harmonic transition-state theory on r2SCAN+rVV10//rev-vdW-DF2 run on reaction Ru(C6H6)(tmm)* → Ru(tmm)* + C6H6* on Ru(0001), tmm: trimethylenemethane (remark: the same calculation in rev-vdW-DF2 missed its lab check on barriers; the path may rise further; only an estimate, as no saddle converged) finished: log10(k_f/s⁻¹) at 200 °C = 0.1, log10(k_f/s⁻¹) at 300 °C = 2.2, log10(k_f/s⁻¹) at 400 °C = 3.6, 300 °C reverse rate constant per site at unit coverages, log10(k/s⁻¹) = -26.0, log10 of the reactive sticking coefficient at 300 °C = 0.0
harmonic transition-state theory on r2SCAN+rVV10//rev-vdW-DF2 run on the reaction SiH4* → SiH3* + H* on Mo(110) (remark: the same calculation in rev-vdW-DF2 missed its lab check on barriers; it probably has a faster way to split; no saddle was found on the path) finished: log10(k_f/s⁻¹) at 200 °C = 13.0, log10(k_f/s⁻¹) at 300 °C = 13.1, log10(k_f/s⁻¹) at 400 °C = 13.1, 300 °C reverse rate constant per site at unit coverages, log10(k/s⁻¹) = 9.3, log10 of the reactive sticking coefficient at 300 °C = 0.0
harmonic transition-state theory on RPBE//rev-vdW-DF2 run on reaction Ni(tmeda)Cl2* + H* → Ni(tmeda)Cl* + HCl* on Ni/Si-terminated NiSi(111), tmeda: tetramethylethylenediamine (remark: only an estimate, as no saddle converged; further bonds break past the saddle) finished: log10(k_f/s⁻¹) at 200 °C, per site at unit coverages = -1.3, log10(k_f/s⁻¹) at 300 °C, per site at unit coverages = 1.2, log10(k_f/s⁻¹) at 400 °C, per site at unit coverages = 2.9, 300 °C reverse rate constant per site at unit coverages, log10(k/s⁻¹) = 1.0
harmonic transition-state theory on rev-vdW-DF2 run on *Ta(NH)Cl2 → *Ta(HCl)NCl on ε-TaN(10-11) (N-terminated) (remark: this method missed its lab check on barriers; only an estimate, as no saddle converged; further bonds break past the saddle) finished: log10(k_f/s⁻¹) at 200 °C = -12.8, log10(k_f/s⁻¹) at 300 °C = -8.1, log10(k_f/s⁻¹) at 400 °C = -4.9, log₁₀ of the backward rate constant k_b (s⁻¹) at 300 °C = 10.7
harmonic transition-state theory on rev-vdW-DF2 run on the reaction RhCl2* → RhCl* + Cl* on Rh(111) (remark: this method missed its lab check on barriers) finished: log10(k_f/s⁻¹) at 200 °C = 9.2, log10(k_f/s⁻¹) at 300 °C = 9.8, log10(k_f/s⁻¹) at 400 °C = 10.2, 300 °C reverse rate constant per site at unit coverages, log10(k/s⁻¹) = 11.4
harmonic transition-state theory on r2SCAN+rVV10//rev-vdW-DF2 run on the reaction SiH2F2* → SiHF2* + H* on Si-terminated C49-TiSi2(021) (axes a < c < b) (remark: the same calculation in rev-vdW-DF2 missed its lab check on barriers) finished: log10(k_f/s⁻¹) at 200 °C = 12.2, log10(k_f/s⁻¹) at 300 °C = 12.2, log10(k_f/s⁻¹) at 400 °C = 12.2, 300 °C reverse rate constant per site at unit coverages, log10(k/s⁻¹) = 3.4, log10 of the reactive sticking coefficient at 300 °C = -1.8
harmonic transition-state theory on RPBE//rev-vdW-DF2 run on reaction CuH* + H* → Cu* + H2* on Cu(111) finished: log10(k_f/s⁻¹) at 200 °C, per site at unit coverages = 6.1, log10(k_f/s⁻¹) at 300 °C, per site at unit coverages = 7.5, log10(k_f/s⁻¹) at 400 °C, per site at unit coverages = 8.4, 300 °C reverse rate constant per site at unit coverages, log10(k/s⁻¹) = 3.5
harmonic transition-state theory on r2SCAN+rVV10//rev-vdW-DF2 run on elementary step CC(C)NH2* + * → CCNH2* + C* on Co(0001) (remark: the same calculation in rev-vdW-DF2 missed its lab check on barriers) finished: log10(k_f/s⁻¹) at 200 °C = 0.6, log10(k_f/s⁻¹) at 300 °C = 2.9, log10(k_f/s⁻¹) at 400 °C = 4.5, 300 °C reverse rate constant per site at unit coverages, log10(k/s⁻¹) = 6.5